Relaxed structures from a DFT study of a Si dangling bond (backed by one Ge, one O and one Si) near the interface of SiO2 on Si0.5Ge0.5(001) strained to Si

They can include metastable forms and reference structures, such as a clean host or a free molecule. Learned potentials proposed many of the starting structures, and made any amorphous part.

A reaction's end (Ge44H6O69Si89), relaxed in r2SCAN:
208
Lattice="10.8886 0 0 0 10.8886 0 0.5626 0.159 30.5215" pbc="T T T"
O 2.855 8.171 0.133
O 8.358 2.679 0.273
Si 4.386 4.141 0.614
Si 1.684 7.092 0.579
Si 3.929 9.331 0.62
Si 1.308 1.263 0.71
Si 9.131 9.117 0.738
Si 7.267 1.549 0.783
Si 7.49 7.36 0.761
Si 9.404 3.804 0.879
Si 2.79 5.396 1.856
Ge 5.608 8.239 1.944
Si 8.275 5.511 2.027
Ge 0.126 8.234 1.958
Si 2.801 10.891 1.998
Ge 5.698 2.806 2.055
Si 8.271 10.825 2.124
Ge 0.087 2.646 2.18
Ge 4.193 6.767 3.301
Ge 4.204 1.392 3.365
Si 1.524 4.091 3.393
Ge 9.701 6.802 3.435
Si 1.479 9.559 3.423
Si 6.99 4.166 3.49
Si 6.869 9.557 3.489
Ge 9.61 1.271 3.565
Si 2.864 8.18 4.737
Si 2.874 2.772 4.792
Ge 5.532 5.443 4.844
Si 8.296 8.2 4.802
Si 8.306 2.77 4.86
Ge 0.162 5.403 4.852
Ge 0.137 10.812 4.93
Ge 5.521 10.903 4.874
Ge 1.538 1.387 6.228
Si 4.176 4.088 6.246
Ge 1.559 6.824 6.215
Ge 6.962 6.829 6.227
Si 4.144 9.513 6.218
Ge 6.951 1.399 6.253
Si 9.654 4.072 6.259
Si 9.602 9.492 6.278
Si 2.855 5.429 7.648
Si 8.29 5.413 7.622
Ge 5.566 8.219 7.636
Ge 11.028 8.174 7.645
Si 2.83 10.857 7.629
Si 8.279 10.872 7.649
Ge 0.148 2.747 7.668
Ge 5.573 2.779 7.662
Ge 4.171 1.36 9.019
Ge 9.64 6.77 9.034
Si 1.501 9.533 9.05
Ge 9.625 1.353 9.07
Si 1.535 4.086 9.059
Si 6.974 4.1 9.063
Ge 4.194 6.813 9.063
Si 6.939 9.553 9.057
Si 2.877 2.749 10.449
Si 8.291 8.174 10.398
Si 8.295 2.759 10.475
Ge 5.594 5.423 10.476
Ge 11.022 5.387 10.459
Si 2.845 8.213 10.454
Ge 11.015 10.847 10.481
Ge 5.544 10.896 10.454
Ge 1.531 6.785 11.849
Si 9.587 9.484 11.822
Ge 1.553 1.361 11.857
Ge 6.907 1.406 11.88
Si 4.212 4.075 11.87
Si 9.653 4.069 11.888
Ge 6.998 6.819 11.872
Si 4.161 9.575 11.86
Ge 10.95 8.12 13.216
Ge 5.578 8.249 13.203
Si 8.213 10.808 13.18
Ge 11.06 2.729 13.268
Si 2.901 5.417 13.257
Si 8.332 5.418 13.29
Si 2.856 10.891 13.326
Ge 5.552 2.797 13.377
Ge 9.6 1.248 14.511
Ge 4.261 6.853 14.626
Si 1.45 9.447 14.561
Si 1.583 4.078 14.654
Si 7.013 4.148 14.745
Si 6.907 9.541 14.677
Ge 4.165 1.395 14.826
Ge 9.634 6.779 14.764
Si 10.927 10.719 15.874
Si 8.367 2.658 15.97
Si 2.797 8.171 15.97
Ge 11.12 5.384 16.096
Ge 5.81 5.71 16.12
Si 8.256 8.233 16.085
Si 3.016 2.998 16.216
Ge 5.61 10.887 16.183
O 1.072 0.876 16.599
Si 10.072 3.605 17.252
Si 7.31 1.163 17.425
Si 4.227 4.601 17.355
Si 1.825 6.579 17.392
Si 3.973 9.602 17.365
Si 9.43 9.745 17.377
Si 0.803 2.004 17.731
O 2.294 2.66 17.708
Ge 6.938 7.175 17.777
O 3.063 5.633 17.908
O 8.408 10.927 17.92
H 3.059 10.552 18.059
O 5.009 3.966 18.635
H 9.645 3.996 18.607
O 6.805 2.002 18.732
O 1.109 7.205 18.715
O 9.992 8.956 18.707
Si 5.33 8.538 18.889
O 0.356 1.228 19.079
Si 6.317 3.399 19.389
O 7.541 4.471 19.426
Si 10.634 7.656 19.446
O 9.595 6.4 19.457
Si 8.012 6.022 19.657
O 5.947 9.814 19.745
O 4.73 7.504 20.023
Si 10.92 1.203 20.655
O 5.846 3.104 20.889
O 11.041 8.103 20.946
O 9.321 1.114 20.976
O 7.76 6.326 21.247
Si 5.636 10.367 21.242
O 4.672 0.769 21.29
O 0.632 2.556 21.282
O 0.704 10.738 21.258
O 3.261 2.925 21.515
Si 4.534 7.633 21.632
Si 4.731 2.32 21.75
Si 10.944 9.399 21.907
O 7.038 10.821 21.887
O 1.556 4.883 22.009
O 3.015 7.198 21.977
O 4.885 9.168 22.045
Si 8.595 0.208 22.122
Si 1.807 3.27 22.128
O 9.366 9.675 22.179
O 5.52 6.658 22.449
Si 7.015 6.107 22.678
Si 2.34 6.019 22.86
O 6.997 4.548 23.139
O 5.245 2.5 23.275
O 0.814 9.123 23.297
O 8.764 0.97 23.533
O 1.826 2.706 23.644
O 3.526 5.231 23.617
O 7.687 6.966 23.879
O 1.374 6.659 23.98
Si 6.222 3.491 24.108
H 1.068 2.754 24.229
Si 0.676 8.026 24.474
O 10.022 7.705 24.735
Si 8.133 1.217 24.994
O 7.249 2.569 24.951
O 5.36 4.335 25.182
Si 3.963 5.139 25.158
Si 8.582 7.206 25.206
O 7.25 10.811 25.437
O 4.16 6.63 25.751
O 1.332 8.589 25.821
O 2.779 4.369 25.923
O 9.39 1.46 25.985
O 8.717 5.799 26.016
O 7.984 8.363 26.182
O 5.472 8.883 26.236
H 2.818 10.573 26.339
Si 6.931 9.57 26.439
O 0.8 2.717 26.589
Si 4.594 7.68 26.897
Si 2.156 9.412 26.942
Si 10.211 2.25 27.125
Si 2.075 3.582 27.119
O 9.404 3.613 27.488
Si 8.999 5.191 27.492
O 3.278 8.38 27.538
O 3.167 2.602 27.801
O 5.332 4.16 27.915
O 6.979 10.188 27.943
O 5.452 6.844 28.003
O 1.13 9.936 28.085
O 5.426 1.457 28.241
O 1.619 4.682 28.2
O 10.229 6.042 28.152
O 10.422 1.2 28.346
O 7.644 5.354 28.354
Si 4.606 2.825 28.5
Si 6.053 5.457 28.593
Si 6.19 0.239 29
Si 0.584 5.543 29.076
Si 11.05 10.77 29.076
O 9.916 9.775 29.684
O 1.419 6.747 29.764
O 5.114 10.217 29.807
H 7.753 7.274 29.855
O 7.255 0.926 29.994
O 4.443 3.13 30.088
H 2.438 2.327 30.233
O 10.845 4.557 30.174
O 5.758 5.393 30.195
O 0.965 0.344 30.394

A reaction's end (Ge44H6O69Si89), relaxed in r2SCAN:
208
Lattice="10.8886 0 0 0 10.8886 0 0.5626 0.159 30.5215" pbc="T T T"
Si 1.244 1.589 0.118
O 2.89 8.148 0.158
O 8.416 2.655 0.286
Si 4.375 4.146 0.629
Si 1.708 7.077 0.596
Si 3.982 9.281 0.663
H 2.556 0.869 0.778
Si 7.307 1.534 0.771
Si 7.521 7.315 0.777
Si 9.135 9.087 0.751
Si 9.491 3.761 0.893
Si 2.806 5.394 1.889
Ge 5.726 2.798 2.03
Si 8.334 5.476 2.027
Ge 0.142 8.225 1.955
Ge 5.654 8.192 1.977
Ge 0.213 2.557 2.124
Si 2.907 10.83 2.09
Si 8.29 10.808 2.127
Ge 4.208 6.756 3.327
Ge 4.266 1.399 3.396
Si 1.538 4.064 3.389
Ge 9.728 6.792 3.444
Si 1.459 9.564 3.431
Ge 9.656 1.269 3.53
Si 7.017 4.153 3.479
Si 6.897 9.546 3.502
Si 2.882 8.192 4.738
Si 2.9 2.77 4.799
Si 8.344 2.759 4.839
Ge 5.56 5.427 4.849
Si 8.322 8.188 4.812
Ge 0.189 5.386 4.852
Ge 0.136 10.818 4.945
Ge 5.564 10.893 4.9
Ge 1.561 1.381 6.23
Ge 1.581 6.818 6.213
Ge 6.984 6.82 6.232
Si 4.162 9.512 6.227
Ge 6.997 1.399 6.259
Si 4.202 4.081 6.255
Si 9.673 4.065 6.256
Si 9.62 9.483 6.29
Si 8.31 5.403 7.625
Ge 0.161 8.165 7.649
Ge 5.583 8.21 7.639
Si 2.847 10.854 7.636
Ge 0.168 2.743 7.668
Ge 5.6 2.769 7.664
Si 2.879 5.426 7.651
Si 8.304 10.865 7.662
Ge 4.19 1.358 9.022
Ge 9.657 6.764 9.037
Ge 9.649 1.351 9.078
Si 1.553 4.084 9.059
Si 6.994 4.095 9.069
Ge 4.213 6.809 9.07
Si 1.519 9.527 9.056
Si 6.953 9.549 9.06
Si 8.305 8.168 10.399
Si 2.894 2.746 10.45
Si 8.314 2.755 10.481
Ge 5.612 5.418 10.481
Ge 11.038 5.381 10.462
Si 2.862 8.209 10.46
Ge 11.035 10.843 10.488
Ge 5.557 10.891 10.457
Si 9.6 9.481 11.822
Ge 1.57 1.36 11.863
Ge 6.919 1.404 11.881
Si 4.227 4.072 11.873
Si 9.669 4.067 11.893
Ge 1.545 6.78 11.852
Ge 7.014 6.817 11.877
Si 4.175 9.572 11.866
Ge 10.961 8.116 13.214
Ge 5.591 8.246 13.208
Si 8.222 10.804 13.179
Ge 11.074 2.727 13.273
Si 2.914 5.413 13.261
Si 8.346 5.416 13.295
Si 2.87 10.89 13.332
Ge 5.566 2.794 13.38
Ge 9.605 1.247 14.508
Ge 4.272 6.85 14.63
Si 1.46 9.443 14.559
Si 1.596 4.077 14.661
Si 7.023 4.148 14.75
Si 6.918 9.54 14.68
Ge 4.177 1.396 14.832
Ge 9.647 6.78 14.768
Si 10.937 10.72 15.865
Si 8.376 2.657 15.973
Si 2.802 8.165 15.97
Ge 11.132 5.385 16.099
Ge 5.821 5.711 16.127
Si 8.271 8.237 16.088
Si 3.027 2.996 16.226
Ge 5.62 10.885 16.187
O 1.087 0.891 16.563
Si 10.082 3.607 17.251
Si 7.319 1.164 17.43
Si 4.238 4.601 17.364
Si 1.833 6.579 17.402
Si 3.976 9.597 17.362
Si 9.445 9.753 17.377
Si 0.808 1.999 17.714
O 2.302 2.651 17.716
Ge 6.953 7.181 17.781
O 3.074 5.635 17.916
O 8.416 10.927 17.923
H 3.063 10.549 18.054
O 5.023 3.971 18.644
H 9.657 3.997 18.607
O 6.816 2.006 18.737
O 1.117 7.205 18.725
O 10.003 8.959 18.703
Si 5.343 8.549 18.888
O 11.219 1.186 19.031
Si 6.333 3.405 19.394
O 7.558 4.476 19.426
O 9.603 6.413 19.485
Si 10.646 7.668 19.456
Si 8.02 6.028 19.667
O 5.937 9.852 19.72
O 4.774 7.522 20.045
Si 10.929 1.238 20.617
O 5.864 3.116 20.898
O 11.054 8.141 20.948
O 9.338 1.185 20.979
O 0.676 2.615 21.139
Si 5.638 10.419 21.213
O 4.647 0.801 21.269
O 7.745 6.324 21.255
O 0.708 10.785 21.253
O 3.262 2.986 21.492
Si 4.715 2.353 21.733
Si 4.57 7.681 21.65
O 7.039 10.905 21.827
O 1.595 4.983 21.871
Si 10.937 9.448 21.894
Si 1.783 3.363 22.038
O 3.041 7.286 21.994
O 4.931 9.215 22.046
Si 8.593 0.265 22.101
O 9.354 9.724 22.136
O 5.527 6.697 22.493
Si 7.018 6.117 22.696
Si 2.325 6.084 22.804
O 6.971 4.559 23.158
O 5.192 2.528 23.273
O 0.782 9.176 23.298
O 8.72 0.985 23.533
O 1.513 2.844 23.542
O 3.468 5.26 23.603
O 1.32 6.689 23.907
O 7.724 6.963 23.885
Si 6.182 3.502 24.112
H 1.947 3.265 24.291
Si 0.669 8.06 24.457
O 10.026 7.759 24.789
Si 8.083 1.216 24.991
O 7.184 2.561 24.96
Si 3.898 5.131 25.146
O 5.308 4.355 25.176
Si 8.591 7.219 25.227
O 7.199 10.801 25.425
O 2.7 4.245 25.797
O 4.039 6.584 25.826
O 1.403 8.587 25.777
O 9.326 1.462 25.991
O 8.737 5.814 26.037
O 7.955 8.363 26.192
O 5.439 8.835 26.213
Si 6.884 9.558 26.428
H 2.818 10.599 26.383
O 0.771 2.67 26.673
Si 4.552 7.663 26.921
Si 2.15 9.42 26.942
Si 10.157 2.23 27.134
Si 2.046 3.561 27.109
O 9.376 3.61 27.503
Si 8.998 5.192 27.511
O 3.266 8.402 27.577
O 3.18 2.621 27.762
O 5.34 4.148 27.938
O 6.918 10.178 27.931
O 5.429 6.834 28.014
O 1.066 9.912 28.043
O 1.652 4.748 28.122
O 10.226 6.032 28.191
O 10.314 1.146 28.336
O 5.397 1.457 28.307
O 7.637 5.373 28.36
Si 4.581 2.833 28.529
Si 6.048 5.455 28.607
Si 6.188 0.235 29.024
Si 10.992 10.735 29.048
Si 0.612 5.532 29.072
O 9.899 9.72 29.689
O 1.444 6.727 29.782
H 7.759 7.26 29.871
O 5.141 10.217 29.871
O 7.299 0.916 29.974
O 4.361 3.167 30.105
O 10.911 4.505 30.157
O 5.759 5.39 30.21
O 0.927 0.369 30.341

A reaction's end (Ge44H6O69Si89), relaxed in HSE06:
208
Lattice="10.8886 0 0 0 10.8886 0 0.5626 0.159 30.5215" pbc="T T T"
Si 1.248 1.589 0.112
O 2.897 8.14 0.177
O 8.415 2.654 0.307
Si 4.379 4.146 0.636
Si 1.717 7.067 0.608
Si 3.992 9.268 0.678
H 2.544 0.836 0.819
Si 7.308 1.531 0.779
Si 7.538 7.308 0.794
Si 9.146 9.087 0.756
Si 9.498 3.751 0.91
Si 2.816 5.393 1.902
Ge 5.728 2.794 2.038
Si 8.345 5.469 2.041
Ge 0.147 8.22 1.961
Ge 5.667 8.179 1.986
Ge 0.224 2.542 2.133
Si 2.915 10.817 2.102
Si 8.292 10.803 2.13
Ge 4.214 6.754 3.337
Ge 4.268 1.397 3.404
Si 1.544 4.059 3.394
Si 1.458 9.56 3.439
Ge 9.655 1.264 3.535
Si 7.019 4.152 3.485
Ge 9.734 6.791 3.453
Si 6.903 9.541 3.506
Si 2.886 8.192 4.741
Si 2.902 2.768 4.804
Si 8.346 2.758 4.841
Si 8.326 8.188 4.815
Ge 0.196 5.382 4.855
Ge 5.564 5.424 4.856
Ge 5.568 10.889 4.902
Ge 0.136 10.815 4.952
Ge 1.565 1.378 6.233
Ge 1.587 6.815 6.214
Ge 6.989 6.817 6.235
Si 4.165 9.51 6.229
Ge 7.002 1.395 6.26
Si 4.204 4.077 6.258
Si 9.675 4.062 6.256
Si 9.62 9.479 6.295
Si 8.315 5.398 7.624
Ge 0.165 8.161 7.647
Ge 5.586 8.208 7.639
Si 2.851 10.849 7.636
Ge 0.17 2.74 7.668
Ge 5.604 2.766 7.663
Si 2.883 5.423 7.652
Si 8.307 10.862 7.663
Ge 4.194 1.355 9.02
Ge 9.66 6.761 9.035
Ge 9.65 1.349 9.077
Si 1.556 4.082 9.056
Si 6.999 4.092 9.065
Ge 4.215 6.808 9.07
Si 1.522 9.523 9.052
Si 6.956 9.547 9.059
Si 2.896 2.745 10.444
Si 8.307 8.167 10.393
Si 8.314 2.753 10.478
Ge 5.616 5.415 10.475
Ge 11.042 5.38 10.459
Si 2.862 8.208 10.457
Ge 11.038 10.839 10.482
Ge 5.561 10.889 10.454
Si 9.601 9.478 11.814
Ge 1.574 1.356 11.855
Ge 6.921 1.402 11.881
Si 4.228 4.069 11.864
Si 9.668 4.066 11.885
Ge 1.548 6.779 11.851
Ge 7.016 6.815 11.87
Si 4.173 9.573 11.859
Ge 10.961 8.118 13.21
Ge 5.588 8.244 13.197
Si 8.226 10.797 13.171
Ge 11.075 2.725 13.259
Si 2.92 5.409 13.251
Si 8.347 5.414 13.285
Si 2.872 10.887 13.325
Ge 5.562 2.793 13.374
Ge 9.611 1.245 14.496
Si 1.598 4.073 14.643
Ge 4.272 6.849 14.623
Si 1.463 9.445 14.555
Si 7.022 4.149 14.736
Si 6.915 9.537 14.667
Ge 4.174 1.393 14.827
Ge 9.642 6.78 14.758
Si 8.375 2.655 15.948
Si 10.936 10.719 15.857
Si 2.803 8.163 15.963
Ge 11.134 5.383 16.074
Ge 5.823 5.712 16.117
Si 8.256 8.23 16.076
Si 3.017 2.994 16.214
Ge 5.62 10.88 16.175
O 1.075 0.874 16.585
Si 10.078 3.609 17.221
Si 4.233 4.598 17.347
Si 7.321 1.166 17.409
Si 1.831 6.573 17.386
Si 3.98 9.592 17.355
Si 9.433 9.747 17.352
Si 0.798 2.005 17.71
O 2.29 2.655 17.698
Ge 6.947 7.177 17.781
O 3.072 5.633 17.896
O 8.417 10.928 17.895
H 3.066 10.545 18.041
O 5.026 3.97 18.62
H 9.641 4.015 18.568
O 6.82 2.016 18.707
O 1.105 7.195 18.701
O 9.996 8.945 18.667
Si 5.337 8.549 18.891
O 11.207 1.23 19.044
Si 6.33 3.404 19.376
O 7.552 4.475 19.424
Si 10.64 7.668 19.434
O 9.598 6.416 19.484
Si 8.02 6.023 19.668
O 5.925 9.852 19.719
O 4.771 7.529 20.05
Si 10.922 1.258 20.628
O 5.849 3.105 20.872
O 11.058 8.161 20.914
O 9.335 1.201 20.997
O 0.668 2.627 21.166
Si 5.635 10.419 21.212
O 0.702 10.799 21.243
O 4.642 0.797 21.269
O 7.751 6.312 21.255
O 3.255 2.981 21.493
Si 4.709 2.349 21.722
Si 4.577 7.685 21.654
O 7.038 10.905 21.815
O 1.602 4.983 21.895
Si 10.933 9.457 21.869
O 3.054 7.282 22.001
O 4.933 9.218 22.049
Si 8.589 0.262 22.098
Si 1.786 3.365 22.055
O 9.351 9.724 22.106
O 5.546 6.713 22.494
Si 7.029 6.118 22.698
Si 2.331 6.091 22.817
O 6.962 4.563 23.16
O 5.194 2.53 23.255
O 0.769 9.181 23.274
O 8.714 0.951 23.543
O 1.53 2.84 23.556
O 3.469 5.272 23.62
O 1.323 6.709 23.907
O 7.747 6.952 23.886
Si 6.177 3.497 24.104
H 1.948 3.271 24.306
Si 0.671 8.081 24.446
O 10.035 7.777 24.799
O 7.181 2.554 24.939
Si 8.077 1.211 24.992
O 5.299 4.333 25.175
Si 3.9 5.124 25.157
Si 8.603 7.228 25.23
O 7.189 10.808 25.446
O 1.414 8.63 25.75
O 2.697 4.245 25.805
O 4.055 6.57 25.84
O 9.32 1.473 25.986
O 8.758 5.833 26.051
O 7.953 8.373 26.183
O 5.441 8.826 26.233
Si 6.88 9.559 26.439
H 2.837 10.614 26.408
O 0.77 2.668 26.676
Si 4.551 7.655 26.932
Si 2.154 9.43 26.938
Si 10.155 2.231 27.129
Si 2.041 3.561 27.114
O 9.379 3.613 27.498
Si 9.002 5.194 27.518
O 3.255 8.393 27.565
O 3.177 2.627 27.771
O 6.907 10.179 27.942
O 5.344 4.138 27.952
O 5.417 6.825 28.031
O 1.062 9.91 28.035
O 1.639 4.742 28.125
O 10.222 6.023 28.221
O 10.312 1.139 28.322
O 5.381 1.453 28.332
O 7.632 5.373 28.351
Si 4.574 2.833 28.544
Si 6.047 5.448 28.614
Si 6.183 0.234 29.039
Si 10.992 10.734 29.041
Si 0.612 5.521 29.09
O 9.909 9.719 29.697
O 1.454 6.705 29.802
H 7.781 7.236 29.892
O 5.149 10.213 29.894
O 7.293 0.919 29.984
O 4.348 3.177 30.114
O 10.92 4.494 30.177
O 5.768 5.38 30.215
O 0.926 0.378 30.328
